In₆SbAs₂P₃(101̄0) surface (P31m, #157), 13.0 Å film by r²SCAN → specific surface energy 0.52 J m-2
KAgSiO₃(001) surface (C2/c, #15), 10.0 Å film by PBE0@PBE → theoretical minimum vertical band gap 4.484 eV
MoTe₂, isolated sheet by GGA-PBEsol → unit-cell parameter a 3.484 Å, vertical height h between the lowest and highest atoms 3.604 Å
Ni, (111) film, about 10 Å thick by GGA-PBE → net spin moment 0.66 μ_B/atom
α-quartz GeO₂(0001) surface (P3₂21, #154), 9.6 Å film by PET-MAD-S 1.6 (machine-learned potential) → specific surface energy 0.66 J m-2
Ga3Al2AsSb4 (Cm) by GGA-PBEsol → hole effective mass m_h* harmonically averaged over directions 0.091 mₑ
ordered W₀.₅Mo₀.₅S₂ (P6̄m2, #187), V_Mo[0] center, 24-atom cell, from the pure elements by PET-OMat-S (machine-learned potential) (remark: doubtful: it includes the strain energy of another functional's geometry) → ΔE_f 6.39 eV
CoNiSi₄(101) surface (P4/mmm, #123), 6.2 Å film by GGA-PBEsol → mean nearest-neighbour distance 2.274 Å, separation of the film's two opposite outermost atomic planes 4.445 Å, minimum nearest-neighbour distance 2.252 Å